Simulation summary

RPBE//r²SCAN+rVV10 predicts that the etch step (*N)2(*NH)Si(OH) + HF(g) + NH3(g) → (*N)2(*NH)SiF + H2O(g) + NH3(g) (HF replacing OH, with NH3 as the proton's relay) on β-Si3N4(0001) (OH: 6.0 nm⁻², NH: 6.0 nm⁻²) (1.50 nm² slab model) (remark: not checked against measurements; a proton is already shared or passed in the adsorbed state; the surface is metastable, as it has a lower form) has a pre-reaction coadsorption energy of the two molecules (negative values indicate binding) of -0.82 eV.